## Na2Mn(SO4)F2 (C2/m), element: Na
r2SCAN meta-GGA results
theoretical band gap with all the Na removed: 1.83 eV

## Na2CuPO4 (Pc), element: Na
r2SCAN meta-GGA results
theoretical band gap with all the Na removed: 0.85 eV

## Na2CoTiO4 (P2/c), element: Na
r2SCAN meta-GGA results
theoretical band gap with all the Na removed: 0.92 eV

## NaSrFeF6 (P2_12_12_1), element: Na
r2SCAN meta-GGA results
theoretical band gap with all the Na removed: 0.99 eV

## clinopyroxene NaMnGe2O6, element: Na
r2SCAN meta-GGA results
theoretical band gap with all the Na removed: 2.11 eV